First-principles data

Formula & Case & Method & Remark & Lower limit of log10 of the uptake-rate ratio Ru(0001)/TiO$_2$ at 150 °C & Lower limit of log10 of the uptake-rate ratio Ru(0001)/TiO$_2$ at 250 °C & Lower limit of log10 of the uptake-rate ratio Ru(0001)/TiO$_2$ at 350 °C & Upper limit of the common logarithm of the uptake rate on Ru(0001) divided by that on TiO$_2$, 150 °C & Upper limit of the common logarithm of the uptake rate on Ru(0001) divided by that on TiO$_2$, 250 °C & Upper limit of the common logarithm of the uptake rate on Ru(0001) divided by that on TiO$_2$, 350 °C \\
\hline
bare ruthenium(0001) versus amorphous TiO$_2$, OH coverage 4.1 nm⁻² & initial uptake of (1-ethyl-1,4-cyclohexadiene)(ethylbenzene)ruthenium with no inhibitor, precursor partial pressure 10 Pa & transition-state theory on r2SCAN+rVV10 (no better than guessing on published processes) & this method missed its lab check on sticking probabilities; first steps on ideal surfaces, not a film's selectivity; one patch of a glass that a learned potential made; the limits are for a further step that takes 1 s or no time; this approach missed its lab check on selectivity; uptake on Ru(0001) may be too high; uptake on TiO2 is rough & 0.0 & 1.7 & 2.5 & 3.3 & 6.5 & 5.8 \\